Pca2_1 ZrO₂(001) ferroelectric capacitor with IrAl(110) top and bottom electrodes in short circuit, 8-cation-layer monodomain film, abrupt interfaces, CsCl-type IrAl electrodes strained to match, cubic fluorite as the polarization reference | RPBE on r²SCAN+rVV10 geometries (remark: not checked against measurements) | out-of-plane electric field in the film (negative if it opposes the polarization) 2.2 MV/cm